DFT results

Q: What does scalar-relativistic r2SCAN give for an isolated neutral He–Ca atom pair (lowest-lying state found, unrestricted orbitals)?
A: The 2M_S at R = 0.25 Å is 2, the 2M_S at R = 0.3 Å is 2, the 2M_S at R = 0.35 Å is 2, the 2M_S at R = 0.4 Å is 2, the 2M_S at R = 0.45 Å is 2 and the 2M_S at R = 0.5 Å is 2.

Q: What does optB88-vdW//rev-vdW-DF2 give for Nb2B3 [Cmcm] (remark: not checked against measurements)?
A: The free energy of formation at 200 °C from harmonic phonons is -0.722 eV per atom, the free energy of formation at 300 °C from harmonic phonons is -0.719 eV per atom and the free energy of formation at 400 °C from harmonic phonons is -0.716 eV per atom.

Q: What does LAK give for NbRuP [Pnma] (r2SCAN structure, axes b < a < c)?
A: The ⟨vF⟩ is 3.26 ×10⁵ m/s.

Q: What does PBE0-D3(BJ) give for the gas-phase reaction Cr(CO)5(PMe3) → Cr(CO)4(PMe3) + CO?
A: The reactant Cr-C distance to the leaving group is 1.875 Å, the total Wiberg-Mayer bond index to the leaving ligand is 0.81, the relaxed force constant of the breaking bond is 257 N/m, the q_Bader(LG), reactant (LG = leaving group) is -0.26 e and the De to unrelaxed fragments is 209 kJ/mol.

Task: estimate the r2SCAN+rVV10 result for the reaction SiCl4(g) → SiCl3* + Cl* (dissociative adsorption) at two neighbouring atoms of a step's edge (bare Si and bare Si) on otherwise H-covered 4H-SiC(000-1) with bilayer steps (2.62 nm² cell).
Answer: bond distance of the new Si-Si bond in the product state 2.47 Å and length of the newly formed Cl-Si bond in the product 2.10 Å

Q: What does RPBE ΔSCF on r2SCAN+rVV10 geometries give for a C atom (bonded to 3 H and C; one of 2 alike) of intact adsorbed HNEt2 on bare NiSi(010), in the setting Pnma, whose b is the shortest axis (coverage 0.89 per nm²) (remark: its lab check passed, but had no case like this; the thin slab distorts; the surface is metastable, as it has a lower form; the hole is probably overscreened in this small cell)?
A: The binding energy of the C 1s photoemission line (zero at the Fermi level, calibrated using one measured line) is 285.45 eV.

Q: What does r2SCAN+rVV10 give for a shorted FeCAP made of (001)-oriented Pca21 Hf0.5Zr0.5O2 and Mo(110) electrodes (8 cation planes thick, ordered alloy, bcc Mo strained to fit the film, abrupt single-domain model, polarization counted from cubic fluorite, with W in place of all the outermost cations and 1 O added for each outermost cation at its top interface, polarized toward the top interface, at the interface that the polarization points away from) (remark: not checked against measurements)?
A: The interface distance d from the film's terminal cations to the electrode's first atomic layer is 2.79 Å, the first-layer buckling of the electrode is 0.27 Å, the Q_Bader/A of the electrode's nearer half is 3.02 e/nm², the Bader atomic charge averaged over the film's outermost O atoms is -1.25 e and the furthest extent of the film's oxygen beyond its last cation layer towards the electrode is 1.47 Å.

Q: What does r2SCAN-D4//ωB97X-D3(BJ) give for an intermediate of the gas-phase ligand exchange NbF5 + Al(CH3)3 → Nb(CH3)F4 + Al(CH3)2F (singlet, with both the old and the new bonds) (remark: not checked against measurements)?
A: The H_rel (298 K, separated reactants as zero) is -105.7 kJ/mol.

Task: estimate the PBE0-D3(BJ)//ωB97X-D3(BJ) result for gaseous Mo(NtBu)H2 (name: (tert-butylimido)dihydridomolybdenum) (remark: the singlet is spin-contaminated, so the true gap is probably about twice this).
Answer: singlet energy relative to the triplet (without ZPE) 0.37 eV

Task: estimate the r2SCAN+rVV10 result for a single Co adatom on free-standing pristine graphene under 4% biaxial tensile strain (remark: not checked against measurements).
Answer: penetration barrier through the sheet from the landing site 4.42 eV

Q: What does RPBE//rev-vdW-DF2 give for the reaction iPr-amd* + O* → CH3CH(CH3)NC(CH3)NC(CH3)CH3* + OH* on Cu(111) (iPr-amd: N,N'-diisopropylacetamidinate)?
A: The E_act vs. separately adsorbed reactants is 0.94 eV.

Task: estimate the DD-r2SCAN result for a complex of a Ga vacancy defect and H at an interstitial site (Vac_Ga–H_i) in hexagonal GaN (total magnetic moment 1 μB for q = +1 and 2 μB for q = 0) (remark: the spin is unsure; may be a broken-symmetry spin state; from an extrapolated curve; such barriers missed their lab check, and real ones can be far lower).
Answer: hole capture barrier Eb (classical, CCD, initial charge state q = 0) 0.04 eV

Q: What does RPBE//rev-vdW-DF2 give for ZrF4 [No. 14] (remark: not checked against measurements)?
A: The Gibbs free energy of formation at 200 °C from solid Zr and F2 gas at 1 bar (harmonic approximation) is -3.202 eV per atom, the Gibbs free energy of formation at 300 °C from solid Zr and F2 gas at 1 bar (harmonic approximation) is -3.135 eV per atom and the Gibbs free energy of formation at 400 °C from solid Zr and F2 gas at 1 bar (harmonic approximation) is -3.068 eV per atom.

Task: estimate the HSE06-D3(BJ)//r2SCAN+rVV10 result for the reaction Mg(C5H5)2(g) → MgC5H5* + C5H5* (dissociative adsorption; MgC5H5 goes to the P atom and C5H5 to the In atom) at two bonded surface atoms (bare In and bare P) on clean (110)-oriented InP surface (1.47 nm² supercell) (remark: r2SCAN+rVV10 missed its lab check on barriers; a higher saddle may lie on the way; the saddle covers only part of the step; the saddle may be that of another motion).
Answer: activation energy with respect to the adsorbed reactant 1.03 eV, transition-state energy relative to the separated reactants -0.44 eV, reverse barrier (from the adsorbed state) 0.88 eV and energetic span of the reaction path (largest rise from any state to a later one) 1.03 eV

Q: What does HSE06-D3(BJ)//r2SCAN+rVV10 give for the etch step (*Si)2SiCl2 + Cl(g) → (*Si)SiCl3 + *Si• (Cl• breaking the Si-Si back bond; once the site has reacted with 1 Cl2) on Cl-terminated Si(111) with one Cl per top-layer Si atom (1.15 nm² supercell) (remark: not checked against measurements; an adsorbed atom starts beneath the surface; includes the strain of a crowded layer; its electronic state is in doubt; other bonds change too; without the halogen atom's spin-orbit coupling)?
A: The ΔE from the separated reactants to the product is -2.27 eV.

Q: What does ωB97M-V//PBE0-D3(BJ) give for the gas-phase reaction [Mg(OiPr)2]2 → 2 Mg(OiPr)2 (remark: not checked against measurements)?
A: The 298 K dissociation enthalpy is 292.6 kJ/mol, the Gibbs free energy change of the reaction at 298 K and 1 bar is 227 kJ/mol, the Gibbs free energy change of the reaction at 500 K and 1 bar is 181 kJ/mol and the Gibbs free energy change of the reaction at 700 K and 1 bar is 135 kJ/mol.